Calculated properties

formula & case & theory & remark & initial-state contribution to the O 1s binding energy shift from the average over O atoms in the defect-free film [eV] & initial-state chemical shift of the O 1s XPS binding energy from the same atom's defect-free value [eV] \\
\hline
amorphous-phase InGaZnO$_{4}$ & O atom (bonded to 1 In and 2 Ga; 2.37 Å from the defect) at an O vacancy (charge 0; the missing O was bonded to 3 In and 1 Ga; nearest metals Ga at 1.4 Å, In at 1.9 Å, In at 2.2 Å, In at 2.6 Å and Ga at 3.4 Å) & r2SCAN meta-GGA & not checked against measurements; a learned potential made the glass; with the core hole its sign may differ & 0.58 & 0.15 \\